Simulation summary

Crystal & Space group & Theory & Lowest ω$_{opt}$(Γ) (< 0 if imaginary) [cm⁻¹] \\
\hline
Sr$_2$AsCl & R$\bar{3}$m & DFT-PBEsol & 86.34 \\
PdAgF$_4$ & P2$_1$/c & SevenNet-l3i5 (machine-learned potential) & 25.83 \\
Co$_3$Pt$_3$Ni & R3m & DFT-PBEsol & 43.18 \\
Zr$_4$NiCu & P4/mcc & DFT-PBEsol & 83.57 \\
TiNbMo4Ru2 & R-3m & PET-MAD-S 1.6 (machine-learned potential) & 118.7 \\
PtNiCu$_2$Al$_6$ & Cm & PET-OMat-S (machine-learned potential) & 102.5 \\
Ca$_2$LaY & P4mm & DFT-PBEsol & 75.97 \\
Ba$_2$Cu$_6$P$_3$ & P$\bar{6}$2m & DFT-PBEsol & 45.34 \\
Mg2Sc3Cu & P4/mmm & SevenNet-l3i5 (machine-learned potential) & 86.92 \\
Ag$_2$HgGeSe$_4$ & I$\bar{4}$2m & DFT-PBEsol & 18.32 \\
HfTaNiSi$_2$ & C2/m & DFT-PBEsol & 91.91 \\
In$_2$GaP$_2$Sb & Cm & SevenNet-l3i5 (machine-learned potential) & 59.79 \\
MgZr$_3$Co$_2$ & P4/mmm & DFT-PBEsol & 65.39 \\
CaYCuTe$_3$ & P2$_1$/m & PET-OMAD-S+D3(BJ) (machine-learned potential) & 40.44 \\
MgIn$_2$P$_2$ & P6$_3$/mmc & DFT-PBEsol & 34.42 \\
BaSrMgPd & R3m & MACE-MPA-0 (machine-learned potential) & 57.42 \\